{"compound": "VZr₅N₆", "space_group": "P3̄m1, #164", "method": "r2SCAN", "remark": "not the ground state; doubtful", "average volume per atom [Å^3/atom]": 11}
{"compound": "CaH4O2BrCl", "space_group": "Cm", "method": "PBEsol", "mean Ca-site bond distance (CN = 2) [Å]": 2.291}
{"compound": "SnAl₄Pt", "space_group": "P4/mmm, #123", "method": "r2SCAN+rVV10", "average DOS within approximately ±0.2 eV of the Fermi level [states/eV per atom]": 0.238}
{"compound": "MoGe", "space_group": "Cmcm, #63", "method": "revTPSS", "average DOS within approximately ±0.2 eV of the Fermi level [states/eV per atom]": 0.541, "⟨v_F⟩ [10⁵ m/s]": 3.412}
{"compound": "TaRu2", "space_group": "P63/mmc", "method": "PBEsol+DMFT", "max. long-lived d moment (PM state) [Bohr magnetons]": 0.098, "largest instantaneous d-electron local moment [Bohr magnetons]": 1.520, "m*/m_band": 1.120}
{"compound": "CoLaSi", "space_group": "P4/nmm, #129", "method": "r2SCAN", "remark": "doubtful: the cells may be in different spin or electronic states, so their differences needn't come from the stated change", "lattice constant a [Å]": 4.064, "cell parameter along the c axis [Å]": 7.339, "mean distance to the closest neighbouring atom [Å]": 2.552, "experiment": "a = 4.069, c = 7.18 Å (PbFCl type)"}
{"compound": "ZnCoSr₂O₂Se₂", "space_group": "P3m1, #156", "method": "r2SCAN", "remark": "not the ground state", "average volume per atom [Å^3/atom]": 20}
{"compound": "AgWZr", "space_group": "P4/nmm, #129", "method": "PET-OMAD-S (machine-learned potential)", "ΔE_f [eV atom⁻¹]": 0.0}
{"compound": "KB₃S₅", "space_group": "P1, #1", "method": "r2SCAN", "lattice constant a [Å]": 5.481, "b-axis lattice constant [Å]": 6.072, "cell parameter along the c axis [Å]": 6.206, "density [g/cm^3]": 2.050, "mean distance to the closest neighbouring atom [Å]": 1.977}
{"compound": "ZnAsSe", "space_group": "P-3m1", "method": "PBEsol", "second-order elastic constant C11 [GPa]": 82.71, "second-order elastic constant C12 [GPa]": 41.20, "second-order elastic constant C13 [GPa]": 9.60, "second-order elastic constant C33 [GPa]": 21.43, "second-order elastic constant C44 [GPa]": -3.20}
{"compound": "SnAg₅", "space_group": "C2, #5", "method": "PET-OMAD-S (machine-learned potential)", "average volume per atom [Å^3/atom]": 18}
{"compound": "Cu₂LaP₂", "space_group": "I4/mmm, #139", "method": "PBEsol", "average volume per atom [Å^3/atom]": 16}